DFT results

rev-vdW-DF2 predicts that the reaction Rh(Me-amd)(CO)2* → Rh(CO)2* + Me-amd* on Rh(111) precovered with 1.9 Me-amd per nm² (1.57 nm² cell, Me-amd: N,N'-dimethylacetamidinate) (remark: the saddle has no imaginary mode on a rigid slab; the saddle is mainly another motion than the bond's breaking) has a Rh-N bond length in the transition state (breaking bond) of 2.32 Å, a net atomic Bader charges summed over the adsorbate in the transition state of -0.71 e and a ΔE_ZPE‡ for the forward reaction of 0.00 eV.